An O atom (bonded to 2 Ga and 1 Zn at 1.83 to 2.00 Å) in amorphous InGaZnO4 generated with a cooling rate of 3 K/ps (defect-free, melt-quenched sample 1) was studied in LAK on r²SCAN geometries (remark: such values missed their lab check; a learned potential made the glass), where its C_Q(¹⁷O) equals 4.85 MHz.